tetragonal rutile VO<sub>2</sub>, (100) surface, slab thickness = 11.5 Å; rev-vdW-DF2; vacuum work function 6.08 eV [experimental value: VO2 (P21/c): work function 4.81 eV]
CoNi<sub>2</sub>Si<sub>6</sub> [P-3m1], (11-20) surface, slab thickness = 7.6 Å; PBE; vacuum work function 4.73 eV
MoC, (11-20) surface slab, roughly 7 Å in thickness, outermost C sites occupied by Ge; PBE; vacuum work function 4.68 eV
ilmenite-type NiTiO<sub>3</sub>, (0001) surface, slab thickness = 18.1 Å; LDA; vacuum work function 7.02 eV
HfSnSe<sub>4</sub> [P2/m], isolated sheet, 1 layer thick; RPBE; vacuum work function 5.68 eV
WMoB<sub>4</sub> [R3m], (11-20) surface, slab thickness = 9.0 Å; PBE; vacuum work function 5.00 eV
TiNbGe4 [F222], (110) surface, 6.5 Å film; PBEsol; vacuum work function 4.44 eV
B1 InP, (110) surface, slab thickness = 7.7 Å; revPBE; vacuum work function 4.68 eV [experimental value: InP (F-43m): work function 4.45 eV (single crystal, (110) face, n-type surface)]
Zr<sub>2</sub>N [P4<sub>2</sub>/mnm], (001) surface, slab thickness = 8.2 Å; LDA; vacuum work function 3.31 eV
TiMoP2 [Imm2], (010) surface, 6.6 Å film; PBE; vacuum work function 4.37 eV
Fe<sub>2</sub>Ni<sub>3</sub> [C2/m], (100) surface, slab thickness = 3.6 Å; PBEsol; vacuum work function 4.27 eV
B2 ScRh, (110) surface, slab thickness = 9.0 Å; HSE06; vacuum work function 4.02 eV
Sn<sub>4</sub>S<sub>4</sub>Te<sub>3</sub>Se [P3m1], isolated sheet, 1 layer thick; PBEsol (remark: doubtful); vacuum work function 4.96 eV
LaY<sub>3</sub>P<sub>4</sub> [I4/mmm], (100) surface, slab thickness = 8.7 Å; PBE; vacuum work function 3.69 eV
HfTiAg [I4mm], (100) surface, slab thickness = 6.1 Å; PBEsol; vacuum work function 3.71 eV
RuCoAl<sub>2</sub> [P2<sub>1</sub>], (001) surface, slab thickness = 9.3 Å; PBE; vacuum work function 4.53 eV